First-principles data

At the r2SCAN+rVV10 level, niobium replacing tantalum (NbTa) (site 2 of 2) in ordered Hf₀.₅Zr₀.₅TaSe₄ [Cm] (1/4 substitution) shows a DOS near EF (about ±0.4 eV) of 0.399 states/eV per atom.
According to DFT-LDA, A15 Ti3Ir [Pm-3n] has a DOS near EF (about ±0.4 eV) of 1.361 states/eV per atom.